First-principles data

transition-state theory on ωB97M-V//r²SCAN+rVV10 run on amorphous SiO2 with 4.1×10¹⁴ OH/cm², reaction C6H15OSi* + H* → C6H16OSi at a full inhibitor layer of (tert-butyl)(dimethylamino)dimethylsilane (bound by SiMe2(tBu)(NMe2) + H* → SiC6H15* + C2H7N; 2.1 per nm²), 1.45 nm² cell (remark: r2SCAN+rVV10 missed its lab check on layers' densities and losses; one patch of a glass that a learned potential made; the products lie above the transition state; the slab has a lower form) finished: Arrhenius activation energy of the forward reaction (250 °C) = 1.32 eV, log10 of the rate constant of the forward reaction in s⁻¹ (250 °C) = 0.1
transition-state theory on optB88-vdW//r²SCAN+rVV10 run on amorphous TiO2 with 4.1 OH per nm², reaction C4H12NOSi* + H* → C4H13NOSi at a full inhibitor layer of bis(dimethylamino)dimethylsilane (bound by SiMe2(NMe2)2 + H* → SiC4H12N* + C2H7N; 2.0 per nm²), 1.46 nm² cell (remark: r2SCAN+rVV10 missed its lab check on layers' densities and losses; a higher saddle may lie on the way; one patch of a glass that a learned potential made) finished: Arrhenius activation energy of the forward reaction (250 °C) = 0.77 eV, log10 of the rate constant of the forward reaction in s⁻¹ (250 °C) = 4.5, log10 of the reverse rate constant in s⁻¹ (250 °C) = 5.8
transition-state theory on rev-vdW-DF2//r²SCAN+rVV10 run on native oxide of molybdenum, modeled as amorphous MoO3 with 4.1 OH per nm², reaction C3H9OSi* + H* → C3H10OSi at a full inhibitor layer of (dimethylamino)trimethylsilane (bound by SiMe3(NMe2) + H* → SiC3H9* + C2H7N; 2.7 per nm²), 1.46 nm² cell (remark: r2SCAN+rVV10 missed its lab check on layers' densities and losses; an approximate top, which may be no true saddle; one patch of a glass that a learned potential made; with estimated vibrations) finished: Arrhenius activation energy of the forward reaction (250 °C) = 1.04 eV, log10 of the rate constant of the forward reaction in s⁻¹ (250 °C) = 3.5, log10 of the reverse rate constant in s⁻¹ (250 °C) = 7.4
transition-state theory on ωB97M-V//r²SCAN+rVV10 run on hydroxylated monoclinic ZrO2(-111) with 4.5 bridging OH nm⁻², reaction C6H11O* + H* → C6H12O at a full inhibitor layer of 3-hexyne (bound by hexyne + H* → C6H11*; 3.0 per nm²), 1.33 nm² cell (remark: r2SCAN+rVV10 missed its lab check on layers' densities and losses) finished: Arrhenius activation energy of the forward reaction (250 °C) = 1.28 eV, log10 of the rate constant of the forward reaction in s⁻¹ (250 °C) = 1.1, log10 of the reverse rate constant in s⁻¹ (250 °C) = 11.8, Arrhenius activation energy of desorption of the gaseous product (250 °C) = 1.30 eV, log10 of the rate constant of desorption of the gaseous product in s⁻¹ (250 °C) = 6.0
transition-state theory on optB88-vdW//r²SCAN+rVV10 run on amorphous Al2O3 with 7.2×10¹⁴ OH/cm², reaction C5H9O2* + H* → tBuCOOH at a full inhibitor layer of pivalic acid (bound by tBuCOOH + OH* → C5H9O2* + H2O; 3.6 per nm²), 1.11 nm² cell (remark: r2SCAN+rVV10 missed its lab check on layers' densities and losses; one patch of a glass that a learned potential made; the slab has a lower form) finished: Arrhenius activation energy of the forward reaction (250 °C) = 0.78 eV, log10 of the rate constant of the forward reaction in s⁻¹ (250 °C) = 6.0, log10 of the reverse rate constant in s⁻¹ (250 °C) = 8.8, Arrhenius activation energy of desorption of the gaseous product (250 °C) = 1.24 eV, log10 of the rate constant of desorption of the gaseous product in s⁻¹ (250 °C) = 6.3
transition-state theory on ωB97M-V//r²SCAN+rVV10 run on amorphous HfO2 with 6.7×10¹⁴ OH/cm², reaction C6H6N* + H* → aniline at a full inhibitor layer of aniline (bound by aniline + OH* → C6H6N* + H2O; 4.2 per nm²), 1.19 nm² cell (remark: r2SCAN+rVV10 missed its lab check on layers' densities and losses; a higher saddle may lie on the way; an unconfirmed saddle; one patch of a glass that a learned potential made; with estimated vibrations) finished: Arrhenius activation energy of the forward reaction (250 °C) = 0.71 eV, log10 of the rate constant of the forward reaction in s⁻¹ (250 °C) = 6.6, log10 of the reverse rate constant in s⁻¹ (250 °C) = 1.9
transition-state theory on rev-vdW-DF2//r²SCAN+rVV10 run on clean (110) facet of W, reaction CH3S* → CH3* + S* at a full inhibitor layer of methanethiol (bound by MeSH → CH3S* + ½ H2; 8.1 per nm²), 1.48 nm² cell (remark: r2SCAN+rVV10 missed its lab check on layers' densities and losses; a higher saddle may lie on the way; other bonds change too) finished: Arrhenius activation energy of the forward reaction (250 °C) = 0.79 eV, log10 of the rate constant of the forward reaction in s⁻¹ (250 °C) = 5.5, log10 of the forward rate per site in s⁻¹, ignoring the reverse reaction (250 °C) = 5.5
transition-state theory on r²SCAN+rVV10 run on clean C54-TiSi2(001) surface, reaction C4H7O* → C3H7* + CO* at a full inhibitor layer of butanal (bound by butanal → C4H7O* + H*; 3.8 per nm²), 1.57 nm² cell (remark: this method missed its lab check on layers' densities and losses; the slab has a lower form) finished: Arrhenius activation energy of the forward reaction (250 °C) = 1.53 eV, log10 of the prefactor of the forward reaction in s⁻¹ (250 °C) = 13.5, log10 of the rate constant of the forward reaction in s⁻¹ (250 °C) = -1.2, log10 of the forward rate per site in s⁻¹, ignoring the reverse reaction (250 °C) = -1.2
transition-state theory on rev-vdW-DF2//r²SCAN+rVV10 run on amorphous Si3N4 with surface densities of 4.3 NH2 and 4.3 NH per nm², reaction C4H11O3Si* + H* → C4H10 + H2O3Si* at a full inhibitor layer of butyltrihydroxysilane (bound by Si(nBu)(OH)3 + NH2* → SiC4H11O3* + NH3; 3.4 per nm²), 1.16 nm² cell (remark: r2SCAN+rVV10 missed its lab check on layers' densities and losses; its edge-sharing tetrahedra may be unusually reactive; one patch of a glass that a learned potential made; the slab has a lower form) finished: Arrhenius activation energy of the forward reaction (250 °C) = 2.94 eV, log10 of the rate constant of the forward reaction in s⁻¹ (250 °C) = -16.1, log10 of the reverse rate constant in s⁻¹ (250 °C) = -19.0
transition-state theory on rev-vdW-DF2//r²SCAN+rVV10 run on clean (0001) facet of Ru, reaction CH3S* → CH3* + S* at a full inhibitor layer of methanethiol (bound by MeSH → CH3S* + ½ H2; 6.3 per nm²), 1.57 nm² cell (remark: r2SCAN+rVV10 missed its lab check on layers' densities and losses) finished: Arrhenius activation energy of the forward reaction (250 °C) = 0.58 eV, log10 of the rate constant of the forward reaction in s⁻¹ (250 °C) = 7.1, log10 of the forward rate per site in s⁻¹, ignoring the reverse reaction (250 °C) = 7.1
transition-state theory on optB88-vdW//r²SCAN+rVV10 run on bare Mo(110), reaction C4H10N* → C4H9* + HN* at a full inhibitor layer of butylamine (bound by BuNH2 → C4H10N* + ½ H2; 5.9 per nm²), 1.54 nm² cell (remark: r2SCAN+rVV10 missed its lab check on layers' densities and losses; with estimated vibrations) finished: Arrhenius activation energy of the forward reaction (250 °C) = 1.27 eV, log10 of the rate constant of the forward reaction in s⁻¹ (250 °C) = 1.5, log10 of the forward rate per site in s⁻¹, ignoring the reverse reaction (250 °C) = 1.5
transition-state theory on rev-vdW-DF2//r²SCAN+rVV10 run on amorphous Si2N2O surface model with NH2, OH and NH groups at respective areal densities of 1.7, 3.4 and 3.4 nm⁻², reaction C3H9OSi* + H* → C3H10OSi at a full inhibitor layer of (dimethylamino)trimethylsilane (bound by SiMe3(NMe2) + H* → SiC3H9* + C2H7N; 2.5 per nm²), 1.18 nm² cell (remark: r2SCAN+rVV10 missed its lab check on layers' densities and losses; an upper limit; from a constrained structure, not a true saddle; its edge-sharing tetrahedra may be unusually reactive; one patch of a glass that a learned potential made; the slab has a lower form; with estimated vibrations) finished: Arrhenius activation energy of the forward reaction (250 °C) = 3.40 eV, log10 of the rate constant of the forward reaction in s⁻¹ (250 °C) = -19.3